GGA-PBEsol predicts that LaIr₂AsSi (I4mm, no. 107) has a formation enthalpy of -0.9 eV atom⁻¹.
r²SCAN predicts that Mg₂Cd₃Se₃Te₂ (R3m, no. 160) has a length of lattice vector a of 4.418 Å, a unit-cell edge length c of 53.94 Å, a crystallographic density D_x of 4.797 g/cm^3, a mean distance to the closest neighbouring atom of 2.657 Å, a min. Mg–1NN distance of 2.565 Å and a d_max from Mg to its first coordination shell of 2.746 Å.